{"compound": "GaInSb2 at −2% strain", "method": "VASP (HSE06, coarse mesh)", "bimolecular recombination coefficient B [10⁻¹⁰ cm³/s]": 1.44, "base-10 logarithm of the direct hole Auger coefficient [cm⁶/s]": -26.14, "min(E_X, E_L) − E_Γ [eV]": 0.231}
{"compound": "GaIn3As4 at −1.6% strain", "method": "VASP (HSE06, coarse mesh)", "bimolecular recombination coefficient B [10⁻¹⁰ cm³/s]": 0.778, "base-10 logarithm of the direct hole Auger coefficient [cm⁶/s]": -27.56, "min(E_X, E_L) − E_Γ [eV]": 0.554}
{"compound": "AlIn3Sb4 strained by −1.4%", "method": "VASP (HSE06, coarse mesh)", "bimolecular recombination coefficient B [10⁻¹⁰ cm³/s]": 1.52, "log10 of the direct electron Auger coefficient C_n [cm⁶/s]": -28.51, "base-10 logarithm of the direct hole Auger coefficient [cm⁶/s]": -28.78, "min(E_X, E_L) − E_Γ [eV]": 0.296}